Task: estimate the r2SCAN+rVV10 result for a neutral oxygen vacancy (4-fold site) in trigonal Ga4SrBaO8 (space group P-31m) (42-atom supercell).
Answer: calculated max. energy gap near EF 3.088 eV and calculated energy separation between the highest filled and lowest empty states 3.088 eV

Q: What does DFT (r2SCAN) give for Sr2SnPbH12 (space group R-3)?
A: The strong-absorption onset (α = 10 μm⁻¹) is 2.436 eV, the reflectance (589 nm) is 23.26 %, the real part of the complex refractive index at 589 nm is 2.845 and the imaginary part of the refractive index at 193 nm is 1.690.

Q: What does r2SCAN+SOC give for the L10 IrTa(110) surface (6.0 Å thick layer)?
A: The E_surf is 3.16 J m-2.

Q: What does MVS give for molybdenum replacing tantalum in trigonal VTaN (space group P3m1) (1 out of 9)?
A: The average DOS within approximately ±0.4 eV of the Fermi level is 0.542 states/eV per atom.

Q: What does hybrid DFT (HSE06) give for a neutral oxygen vacancy (site 2 of 8) in monoclinic ordered Mg0.625Zn0.375O (space group Pm) (32-atom supercell)?
A: The calculated max. energy gap near EF is 2.732 eV and the calculated energy separation between the highest filled and lowest empty states is 2.732 eV.

Task: estimate the evGW0@r2SCAN result for a neutral oxygen vacancy (site 6 of 8) in monoclinic Al2Mg3GeO8 (space group Cm) (28-atom supercell).
Answer: calculated energy separation between the highest filled and lowest empty states 2.887 eV

Task: estimate the hybrid DFT (HSE06) result for a neutral H interstitial in CaCu2Al (space group R-3m) (32-atom cell, from the pure elements) (remark: doubtful: it includes the strain energy of another functional's geometry).
Answer: formation energy -0.19 eV

Task: estimate the DFT (LDA) result for indium replacing aluminum in orthorhombic AlCr4B6 (space group Cmmm) (1 out of 4).
Answer: average DOS within approximately ±0.4 eV of the Fermi level 0.577 states/eV per atom